We ran r2SCAN+rVV10 on (La, W) co-doped rutile TiO<sub>2</sub> with 2 La and 1 W on Ti sites in 16 formula units (relaxed to zero stress, lowest-energy configuration sampled, SG P1) (remark: not checked against measurements; the rutile cell is partly reconstructed; the rutile cell can't hold a distortion that may lower it) and found that its ECN of W is 5.2, its Δr<sub>max</sub>(W) from the ideal site is 0.22 Å, its average bond length at the La sites is 2.381 Å, its smallest nearest-neighbor distance around La is 2.316 Å, its ECN of La is 6.2 and its Δr<sub>max</sub>(La) from the ideal site is 0.23 Å.